Crystal; Case; Functional; Remark; log10 of the equilibrium fractional coverage by the intact molecule at 250 °C, ignoring reactions
clean copper (111) surface; "(tert-butylimido)tris(dimethylamido)tantalum adsorbed on a full inhibitor layer of aniline (bound by aniline → C6H6N* + ½ H2; 5.4 per nm²), 1.48 nm² cell, gas at 10 Pa"; transition-state theory on r2SCAN+rVV10; "not checked against measurements; with estimated vibrations"; -10.1